DFT results

## In4TeN3 (Pm-3m, No. 221)
WC results
remark: doubtful: it includes the strain energy of another functional's geometry
energy of mixing from InTe and InN in the Fm-3m structure: 767.7 meV/atom

## In4Te3N (Pm-3m)
PET-OMAD-S (machine-learned potential) results
remark: doubtful: the cell and its end members may not have kept one structure
energy of mixing from InTe and InN in the Fm-3m structure: 468.4 meV/atom

## In2TeN (P4/mmm, No. 123)
DFT-LDA results
remark: doubtful: it includes the strain energy of another functional's geometry
energy of mixing from InTe and InN in the Fm-3m structure: 807.4 meV/atom